DFT results

Within PBE, W4TaSiB2 in I4/mcm, #140 is found to have a mass density of 15.39 g cm⁻³, an E_compound − E_competing phases of 30 meV atom⁻¹, a cohesive energy of 7.69 eV per atom and a Fermi-level density of states of 0.51 per eV per atom. Within r2SCAN, Na2GeB3 in R-3m, #166 is found to have a calculated min. direct gap of 1.60 eV. Within r2SCAN, strontium azide in Fd-3m, #227 is found to have a net magnetization of 0.00 μ_B/atom. Within r2SCAN, Zn4HgZr5 in R-3m, #166 is found to have a net magnetization of 0.00 μ_B/atom. Within r2SCAN, BeNi2Mn in Fm-3m, #225 is found to have a calculated band gap of 0.00 eV. BaTaNbO6 in P312 was studied in r2SCAN, where its calculated band gap equals 4.23 eV. CsTl4BrF4 in Cmmm (gap: HSE06, wavelength: 589, thickness: 500) was studied in r2SCAN+rVV10 with independent particles and HSE06's gap, where absorption reaches 1 per μm (remark: by direct transitions alone, 0.05 eV above the indirect gap), where its photon energy at which the absorption coefficient reaches 1 μm⁻¹ equals 3.67 eV. PtBaO2 in Cmcm, #63 was studied in HSE06, where its calculated band gap equals 3.51 eV. SnBe2Ba2O6 in R-3m, #166 was studied in r2SCAN, where its E_form equals -2.70 eV per atom. RbCs2Cl3 in P-3m1, #164 was studied in r2SCAN+rVV10, where its net magnetization equals 0.00 μ_B/atom. Tl4NaO2I in I4/mcm, #140 was studied in r2SCAN+rVV10, where its V/N equals 25.9 A^3/atom. Within r2SCAN, ZnBeCu2 in P4/mmm, #123 is found to have a mass density of 7.62 g cm⁻³, an E_compound − E_competing phases of 8 meV atom⁻¹, a cohesive energy of 3.37 eV per atom and a Fermi-level density of states of 0.24 per eV per atom.